formula  system  functional  remark  Ge–S distance for the scissile bond (attacked to departing atom) [angstrom]  distance between the attacked Ge and the attacking H of the molecule [angstrom]  attacking hydrogen–transferred hydrogen separation [angstrom]  separation between the departing sulfur and the hydrogen being transferred [angstrom]
amorphous GeS2  reaction Ge-S + H2 → Ge-H + H-S of one molecule with one Ge-S bond, at one 2.22 Å bond picked as typical, with the attacked Ge bonded to 4 S, and the leaving S to 2 Ge at an angle of 106° to the bond, in the product  r²SCAN+rVV10  a learned potential made the glass  3.37  1.52  2.66  1.35